Simulation summary

BEEF-vdW on rescaled rev-vdW-DF2 geometries run on C in place of one Ti atom 4.7 Å below the Si-terminated C54-TiSi2(111) surface, axes a < b < c, C relaxes off the site (remark: the same calculation in rev-vdW-DF2 missed its lab check on pure metals; the clean surface is partly reconstructed; metastable, as a structure with a displaced host atom lies lower) finished: substitution energy (C taken from gaseous CH4 minus 2 H2, Ti returned to solid Ti) = 6.38 eV
r²SCAN+rVV10 on rescaled rev-vdW-DF2 geometries run on single carbon atom substituted into the ruthenium lattice 0.7 Å beneath the (10-10) face, C relaxes off the site (remark: the same calculation in rev-vdW-DF2 missed its lab check on pure metals) finished: substitution energy (C taken from gaseous CH4 minus 2 H2, Ru returned to solid Ru) = 3.02 eV, segregation energy (from the like site 4.6 Å deep, negative if this site is favored) = -1.80 eV